compound, case, functional, remark, manganese solute magnetic moment [μB]
Mn at the Σ11 (113)[1-10] symmetric tilt grain boundary in fcc Cu, "substituting for Cu, 3.14 solute atoms per nm²", LDA, -, 3.52
MoSi2 (C11b structure) with Mo replaced by Mn at the (112)[1-10] STGB, GB solute coverage = 4.89 atoms nm⁻², PBEsol, the functionals differ on the solute's moment, 0.16
Mn on the Sc site at the Σ5 (310)[001] symmetric tilt grain boundary of L1_2 Al3Sc, GB solute coverage = 1.89 atoms nm⁻², PBEsol, -, 2.69
Mn substituting for Co at the Σ11 (113)[1-10] symmetric tilt grain boundary in fluorite CoSi2, 1.07 solute atoms per nm², LDA, the functionals differ on the solute's moment, 0.61
θ-CuAl2 (101)[010] symmetric tilt grain boundary with Mn replacing Al, GB solute coverage = 4.34 atoms nm⁻², PBEsol, a lower structure of the clean boundary exists, 3.45
Mn at the (10-13)[1-210] symmetric tilt grain boundary in hcp Ru, "dopant on Ru site, 4.5 dopant atoms/nm²", LDA, -, 1.72
Mn at the Σ5 (210)[001] symmetric tilt boundary in body-centred cubic Mo, "dopant on Mo site, 1.13 dopant atoms/nm²", r²SCAN, the functionals differ on the solute's moment, 2.56
Mn at the [1-10]-tilt Σ11 (113) symmetric grain boundary in fcc Ir, "dopant on Ir site, 8.16 dopant atoms/nm²", PBEsol, -, 2.64
Mn substituting for Al at the Σ3 (111)[1-10] symmetric tilt grain boundary in CsCl-type NiAl, 3.52 solute atoms per nm², PBEsol, -, 3.45